amorphous HfO2 bearing 6.7 OH groups per square nanometer, surface Hf atom (bonded to 6 O, and to N of the adsorbate; 2.9 Å below the adsorbate-free surface's top heavy atom) beside intact adsorbed Mo(NMe2)4, adsorption density 0.84 nm⁻² / r2SCAN+rVV10 (remark: one small patch, and a learned potential made the glass; a lower magnetic state wasn't used; at best metastable, as a reacted form is lower) / smallest bond length d(Hf–O) 2.06 Å / largest bonded Hf–O distance 2.28 Å / hafnium–nitrogen bond distance to the adsorbate 2.38 Å